{"compound": "MoO5SiSr", "space_group": "C2/c", "method": "r²SCAN+U", "rms displacement u_rms of Si along [100] at T = 298 K [Å]": 0.059, "RMS atomic displacement (Si, b axis, 298 K) [Å]": 0.060, "298 K rms displacement ⟨u_c²⟩^(1/2) of silicon atoms [Å]": 0.069, "rms displacement u_rms of O along [100] at T = 298 K [Å]": 0.084, "RMS atomic displacement (O, b axis, 298 K) [Å]": 0.080, "298 K rms displacement ⟨u_c²⟩^(1/2) of oxygen atoms [Å]": 0.089}
{"compound": "monazite-type yttrium orthophosphate", "method": "r²SCAN", "rms displacement u_rms of O along [100] at T = 298 K [Å]": 0.083, "RMS atomic displacement (O, b axis, 298 K) [Å]": 0.087, "298 K rms displacement ⟨u_c²⟩^(1/2) of oxygen atoms [Å]": 0.085}
{"compound": "molybdenum(III) bromide (MoBr3)", "space_group": "P63/mcm", "method": "r²SCAN+U+rVV10", "298 K rms displacement ⟨u_c²⟩^(1/2) of molybdenum atoms [Å]": 0.145, "square root of the mean-square displacement (MSD) of Mo along an axis normal to c at 298 K [Å]": 0.135, "298 K rms displacement ⟨u_c²⟩^(1/2) of bromine atoms [Å]": 0.165, "square root of the mean-square displacement (MSD) of Br along an axis normal to c at 298 K [Å]": 0.158}
{"compound": "AlNbPd2", "space_group": "P4/mmm", "method": "r²SCAN", "298 K rms displacement ⟨u_c²⟩^(1/2) of palladium atoms [Å]": 0.077, "square root of the mean-square displacement (MSD) of Pd along an axis normal to c at 298 K [Å]": 0.068, "298 K rms displacement ⟨u_c²⟩^(1/2) of niobium atoms [Å]": 0.062, "square root of the mean-square displacement (MSD) of Nb along an axis normal to c at 298 K [Å]": 0.071, "298 K rms displacement ⟨u_c²⟩^(1/2) of aluminum atoms [Å]": 0.079, "square root of the mean-square displacement (MSD) of Al along an axis normal to c at 298 K [Å]": 0.070}
{"compound": "calcium metagermanate (CaGeO3)", "space_group": "C2/c", "method": "r²SCAN", "rms displacement u_rms of O along [100] at T = 298 K [Å]": 0.091, "RMS atomic displacement (O, b axis, 298 K) [Å]": 0.100, "298 K rms displacement ⟨u_c²⟩^(1/2) of oxygen atoms [Å]": 0.092}
{"compound": "zirconium nitride bromide (ZrNBr)", "space_group": "R-3m", "method": "r²SCAN+rVV10", "298 K rms displacement ⟨u_c²⟩^(1/2) of zirconium atoms [Å]": 0.074, "square root of the mean-square displacement (MSD) of Zr along an axis normal to c at 298 K [Å]": 0.063, "298 K rms displacement ⟨u_c²⟩^(1/2) of nitrogen atoms [Å]": 0.080, "square root of the mean-square displacement (MSD) of N along an axis normal to c at 298 K [Å]": 0.072, "298 K rms displacement ⟨u_c²⟩^(1/2) of bromine atoms [Å]": 0.086, "square root of the mean-square displacement (MSD) of Br along an axis normal to c at 298 K [Å]": 0.091}
{"compound": "MgNaO6WY", "space_group": "P21", "method": "r²SCAN", "rms displacement u_rms of Mg along [100] at T = 298 K [Å]": 0.071, "RMS atomic displacement (Mg, b axis, 298 K) [Å]": 0.070, "298 K rms displacement ⟨u_c²⟩^(1/2) of magnesium atoms [Å]": 0.069, "rms displacement u_rms of W along [100] at T = 298 K [Å]": 0.056, "RMS atomic displacement (W, b axis, 298 K) [Å]": 0.056, "298 K rms displacement ⟨u_c²⟩^(1/2) of tungsten atoms [Å]": 0.056}
{"compound": "CsK2O8P2Yb", "space_group": "P-3m1", "method": "r²SCAN", "298 K rms displacement ⟨u_c²⟩^(1/2) of phosphorus atoms [Å]": 0.084, "square root of the mean-square displacement (MSD) of P along an axis normal to c at 298 K [Å]": 0.072, "298 K rms displacement ⟨u_c²⟩^(1/2) of oxygen atoms [Å]": 0.136, "square root of the mean-square displacement (MSD) of O along an axis normal to c at 298 K [Å]": 0.124}
{"compound": "Cl4H2O2Rb2Se", "space_group": "Cmc21", "method": "r²SCAN", "rms displacement u_rms of Cl along [100] at T = 298 K [Å]": 0.172, "RMS atomic displacement (Cl, b axis, 298 K) [Å]": 0.166, "298 K rms displacement ⟨u_c²⟩^(1/2) of chlorine atoms [Å]": 0.191}
{"compound": "aluminium monoselenide (AlSe)", "space_group": "P-6m2", "method": "r²SCAN+rVV10", "298 K rms displacement ⟨u_c²⟩^(1/2) of aluminum atoms [Å]": 0.119, "square root of the mean-square displacement (MSD) of Al along an axis normal to c at 298 K [Å]": 0.115, "298 K rms displacement ⟨u_c²⟩^(1/2) of selenium atoms [Å]": 0.136, "square root of the mean-square displacement (MSD) of Se along an axis normal to c at 298 K [Å]": 0.102}
{"compound": "AlLa2N3", "space_group": "C2/c", "method": "r²SCAN", "rms displacement u_rms of La along [100] at T = 298 K [Å]": 0.081, "RMS atomic displacement (La, b axis, 298 K) [Å]": 0.069, "298 K rms displacement ⟨u_c²⟩^(1/2) of lanthanum atoms [Å]": 0.069, "rms displacement u_rms of Al along [100] at T = 298 K [Å]": 0.064, "RMS atomic displacement (Al, b axis, 298 K) [Å]": 0.064, "298 K rms displacement ⟨u_c²⟩^(1/2) of aluminum atoms [Å]": 0.060}
{"compound": "CuSeO4·H2O", "space_group": "P-1", "method": "r²SCAN", "rms displacement u_rms of Se along [100] at T = 298 K [Å]": 0.080, "RMS atomic displacement (Se, b axis, 298 K) [Å]": 0.089, "298 K rms displacement ⟨u_c²⟩^(1/2) of selenium atoms [Å]": 0.090, "rms displacement u_rms of O along [100] at T = 298 K [Å]": 0.107, "RMS atomic displacement (O, b axis, 298 K) [Å]": 0.120, "298 K rms displacement ⟨u_c²⟩^(1/2) of oxygen atoms [Å]": 0.120}
{"compound": "nickel(II) metavanadate (NiV2O6)", "space_group": "P-1", "method": "r²SCAN+U", "rms displacement u_rms of Ni along [100] at T = 298 K [Å]": 0.074, "RMS atomic displacement (Ni, b axis, 298 K) [Å]": 0.072, "298 K rms displacement ⟨u_c²⟩^(1/2) of nickel atoms [Å]": 0.065, "rms displacement u_rms of V along [100] at T = 298 K [Å]": 0.068, "RMS atomic displacement (V, b axis, 298 K) [Å]": 0.063, "298 K rms displacement ⟨u_c²⟩^(1/2) of vanadium atoms [Å]": 0.066}
{"compound": "ZnGaAlTe4", "space_group": "I-4", "method": "r²SCAN+rVV10", "298 K rms displacement ⟨u_c²⟩^(1/2) of zinc atoms [Å]": 0.125, "square root of the mean-square displacement (MSD) of Zn along an axis normal to c at 298 K [Å]": 0.122, "298 K rms displacement ⟨u_c²⟩^(1/2) of gallium atoms [Å]": 0.106, "square root of the mean-square displacement (MSD) of Ga along an axis normal to c at 298 K [Å]": 0.118, "298 K rms displacement ⟨u_c²⟩^(1/2) of aluminum atoms [Å]": 0.110, "square root of the mean-square displacement (MSD) of Al along an axis normal to c at 298 K [Å]": 0.108}
{"compound": "KS2Y", "space_group": "R-3m", "method": "r²SCAN+rVV10", "298 K rms displacement ⟨u_c²⟩^(1/2) of potassium atoms [Å]": 0.107, "square root of the mean-square displacement (MSD) of K along an axis normal to c at 298 K [Å]": 0.123, "298 K rms displacement ⟨u_c²⟩^(1/2) of yttrium atoms [Å]": 0.093, "square root of the mean-square displacement (MSD) of Y along an axis normal to c at 298 K [Å]": 0.080, "298 K rms displacement ⟨u_c²⟩^(1/2) of sulfur atoms [Å]": 0.092, "square root of the mean-square displacement (MSD) of S along an axis normal to c at 298 K [Å]": 0.089}
{"compound": "Ba2Y2O5", "space_group": "C2/m", "method": "r²SCAN", "rms displacement u_rms of O along [100] at T = 298 K [Å]": 0.089, "RMS atomic displacement (O, b axis, 298 K) [Å]": 0.093, "298 K rms displacement ⟨u_c²⟩^(1/2) of oxygen atoms [Å]": 0.090}